Simulation summary

When ordered Sb$_{2}$Se$_{1.5}$S$_{1.5}$ [No. 26] is calculated with DFT (r2SCAN) (remark: signs depend on the cell's orientation), the second-harmonic coefficient (d32) is -14.4 pm/V, the second-harmonic coefficient (d33) is -11.8 pm/V and the second-harmonic coefficient (d31) is 1.72 pm/V.
When Sn$_{2}$RuNiNb$_{2}$ [No. 122] (at 300 kelvin) is calculated with DFT (r2SCAN), the lattice thermal conductivity within one 100 nm grain (a) is 7.7 W/(m K), the lattice thermal conductivity within one 100 nm grain (b) is 7.7 W/(m K) and the lattice thermal conductivity within one 100 nm grain (c) is 6.8 W/(m K).
When ordered GaSb$_{0.75}$As$_{0.25}$ [No. 215] is calculated with r2SCAN+rVV10, the mean phonon frequency is 155 cm-1, the Debye temperature of the mean phonon frequency is 297 K, the widest phonon gap is 9 cm-1, the zero point energy is 28.8 meV/atom and the isochoric specific heat at 298 K is 0.263 J/(g K).
We ran DFT (r2SCAN) on PtW [No. 51] and found that its plasma energy is 5.2 eV, its root mean square Fermi speed is 0.52 ×10⁶ m/s, its states of both spins at Fermi level is 0.59 per eV per atom, its electron phonon coupling lambda is 0.34, its transport electron phonon coupling is 0.40 and its phonon energy below which half of the transport coupling lies is 17 meV.